Simulation summary

1. Ba₂Zn₃AlGe₄ (space group P4̄m2): r2SCAN interband ε2 (3 eV) 21, interband ε2 (5 eV) 6.9
2. HfTcCoSn (space group F4̄3m): r2SCAN interband ε2 (3 eV) 12, interband ε2 (5 eV) 12